{"formula": "reaction Ir(acac)(CO)2* + O* → Ir(CH3C(O)CC(CH3)O)(CO)2* + OH* on Ir(111) precovered with 7.4 O per nm²", "case": "1.61 nm² cell, acac: acetylacetonate", "xc": "harmonic transition-state theory on optB88-vdW//rev-vdW-DF2", "remark": "the same calculation in rev-vdW-DF2 missed its lab check on clean surfaces' barriers; the barrier may be far too high, as the path may not begin at the reactant's lowest pose; may be too fast, as any rise to the separated fragments isn't counted", "log10 of the forward rate constant in s⁻¹ (200 °C, per site at unit coverages)": -10.0, "log10 of the forward rate constant in s⁻¹ (300 °C, per site at unit coverages)": -6.2, "log10 of the forward rate constant in s⁻¹ (400 °C, per site at unit coverages)": -3.6}